{"compound": "Mg2Pd5Au2", "space_group": "C2/m, no. 12", "method": "r2SCAN meta-GGA", "abs(C_Q) for Au [MHz]": 110, "Au NQR frequency ν_NQR (highest line) [MHz]": 55.5}
{"compound": "BaAu4Sb4", "space_group": "P42/n, no. 86", "method": "r²SCAN+rVV10", "abs(C_Q) for Au [MHz]": 332, "Au NQR frequency ν_NQR (highest line) [MHz]": 187}
{"compound": "Y2IrAuAl4", "space_group": "Amm2, no. 38", "method": "r2SCAN meta-GGA", "abs(C_Q) for Au [MHz]": 220, "Au NQR frequency ν_NQR (highest line) [MHz]": 111}
{"compound": "CaIrZnGa", "space_group": "Cmc21, no. 36", "method": "r2SCAN meta-GGA", "abs(C_Q) for Ir [MHz]": 97.4, "Ir NQR frequency ν_NQR (highest line) [MHz]": 48.7}
{"compound": "Cs2HgIn2Cl6", "space_group": "P-1, no. 2", "method": "r²SCAN+rVV10", "abs(C_Q) for Hg [MHz]": 54.7, "Hg NQR frequency ν_NQR (highest line) [MHz]": 30.2}
{"compound": "Sc3Mg3Pt2Au", "space_group": "P-62m", "method": "r2SCAN meta-GGA", "abs(C_Q) for Au [MHz]": 181, "Au NQR frequency ν_NQR (highest line) [MHz]": 90.7}
{"compound": "MgCoMn3O8", "space_group": "Cm, no. 8", "method": "r²SCAN+U", "abs(C_Q) for Co [MHz]": 110, "Co NQR frequency ν_NQR (highest line) [MHz]": 21.3}
{"compound": "Ba2AuBi5", "space_group": "I4mm, no. 107", "method": "r²SCAN+rVV10", "abs(C_Q) for Au [MHz]": 243, "Au NQR frequency ν_NQR (highest line) [MHz]": 121}
{"compound": "Ca2HfIr4Ge3", "space_group": "P-4m2", "method": "r2SCAN meta-GGA", "abs(C_Q) for Hf [MHz]": 133, "Hf NQR frequency ν_NQR (highest line) [MHz]": 28.4}
{"compound": "MnAuAl", "space_group": "P63/mmc, no. 194", "method": "r2SCAN meta-GGA", "abs(C_Q) for Au [MHz]": 261, "Au NQR frequency ν_NQR (highest line) [MHz]": 131}
{"compound": "K2BaHgBi2", "space_group": "Pmc21, no. 26", "method": "r²SCAN+rVV10", "abs(C_Q) for Hg [MHz]": 88.3, "Hg NQR frequency ν_NQR (highest line) [MHz]": 50.0}
{"compound": "RbAuPo2", "space_group": "P4/mbm, no. 127", "method": "r²SCAN+rVV10", "abs(C_Q) for Au [MHz]": 318, "Au NQR frequency ν_NQR (highest line) [MHz]": 161}
{"compound": "BaIrAuSb2", "space_group": "P4/nmm, no. 129", "method": "r²SCAN+rVV10", "abs(C_Q) for Ir [MHz]": 188, "Ir NQR frequency ν_NQR (highest line) [MHz]": 93.9, "EFG tensor eigenvalue V_zz for Au [×10²¹ V/m²]": -9.57, "asymmetry parameter of the electric field gradient at Au": 0.00, "abs(C_Q) for Au [MHz]": 127, "Au NQR frequency ν_NQR (highest line) [MHz]": 63.3}
{"compound": "Sr2BiIrO6", "space_group": "R-3", "method": "r2SCAN meta-GGA", "abs(C_Q) for Bi [MHz]": 20.0, "Bi NQR frequency ν_NQR (highest line) [MHz]": 3.33, "EFG tensor eigenvalue V_zz for Ir [×10²¹ V/m²]": -31.1, "asymmetry parameter of the electric field gradient at Ir": 0.00, "abs(C_Q) for Ir [MHz]": 613, "Ir NQR frequency ν_NQR (highest line) [MHz]": 306}
{"compound": "NiAu2Zn4", "space_group": "I4/mmm, no. 139", "method": "r2SCAN meta-GGA", "abs(C_Q) for Au [MHz]": 74.7, "Au NQR frequency ν_NQR (highest line) [MHz]": 37.4}
{"compound": "ZnAu2F8", "space_group": "P4/mcc", "method": "r2SCAN meta-GGA", "abs(C_Q) for Au [MHz]": 315, "Au NQR frequency ν_NQR (highest line) [MHz]": 158}
{"compound": "Ti2AuN", "space_group": "P63/mmc", "method": "r2SCAN meta-GGA", "abs(C_Q) for Au [MHz]": 489, "Au NQR frequency ν_NQR (highest line) [MHz]": 245}
{"compound": "BaIr3Si2", "space_group": "P6/mmm", "method": "r2SCAN meta-GGA", "abs(C_Q) for Ir [MHz]": 119, "Ir NQR frequency ν_NQR (highest line) [MHz]": 61.3}
{"compound": "ThAu", "space_group": "Cmcm, no. 63", "method": "r2SCAN meta-GGA", "abs(C_Q) for Au [MHz]": 318, "Au NQR frequency ν_NQR (highest line) [MHz]": 165}
{"compound": "BaY3Ir", "space_group": "P21/m, no. 11", "method": "r2SCAN meta-GGA", "abs(C_Q) for Ir [MHz]": 472, "Ir NQR frequency ν_NQR (highest line) [MHz]": 243}
{"compound": "RuIr2Ga4", "space_group": "I4/mmm, no. 139", "method": "r2SCAN meta-GGA", "abs(C_Q) for Ir [MHz]": 135, "Ir NQR frequency ν_NQR (highest line) [MHz]": 68.5}
{"compound": "Ta2Co3Au2", "space_group": "R-3m, no. 166", "method": "r2SCAN meta-GGA", "abs(C_Q) for Au [MHz]": 111, "Au NQR frequency ν_NQR (highest line) [MHz]": 55.3}
{"compound": "La2TcPt3Si4", "space_group": "P-4m2", "method": "r2SCAN meta-GGA", "abs(C_Q) for Tc [MHz]": 12.9, "Tc NQR frequency ν_NQR (highest line) [MHz]": 2.15}
{"compound": "Pd2AuZn6", "space_group": "P-62m", "method": "r2SCAN meta-GGA", "abs(C_Q) for Au [MHz]": 40.1, "Au NQR frequency ν_NQR (highest line) [MHz]": 20.0}
{"compound": "CoIrS4", "space_group": "P21/c, no. 14", "method": "r2SCAN meta-GGA", "abs(C_Q) for Ir [MHz]": 128, "Ir NQR frequency ν_NQR (highest line) [MHz]": 66.2}
{"compound": "FrYHgSe3", "space_group": "Cmcm, no. 63", "method": "r²SCAN+rVV10", "abs(C_Q) for Hg [MHz]": 175, "Hg NQR frequency ν_NQR (highest line) [MHz]": 88.4}
{"compound": "Ca6IrAu2", "space_group": "P21/c, no. 14", "method": "r2SCAN meta-GGA", "abs(C_Q) for Au [MHz]": 106, "Au NQR frequency ν_NQR (highest line) [MHz]": 58.9}
{"compound": "ordered Mg0.5Hg0.5S", "space_group": "R3m, no. 160", "method": "r2SCAN meta-GGA", "abs(C_Q) for Hg [MHz]": 12.8, "Hg NQR frequency ν_NQR (highest line) [MHz]": 6.41}
{"compound": "VIrAl2", "space_group": "P4/mmm", "method": "r2SCAN meta-GGA", "abs(C_Q) for Ir [MHz]": 62.7, "Ir NQR frequency ν_NQR (highest line) [MHz]": 31.4}
{"compound": "NiCu4Au", "space_group": "C2/m, no. 12", "method": "r2SCAN meta-GGA", "abs(C_Q) for Au [MHz]": 130, "Au NQR frequency ν_NQR (highest line) [MHz]": 68.6}
{"compound": "Ca2Co2RhIr2B4", "space_group": "Fmmm, no. 69", "method": "r2SCAN meta-GGA", "abs(C_Q) for Ir [MHz]": 473, "Ir NQR frequency ν_NQR (highest line) [MHz]": 238, "asymmetry parameter of the electric field gradient at B": 0.17}
{"compound": "La4CoAu2", "space_group": "C2/m, no. 12", "method": "r2SCAN meta-GGA", "abs(C_Q) for Au [MHz]": 160, "Au NQR frequency ν_NQR (highest line) [MHz]": 82.8}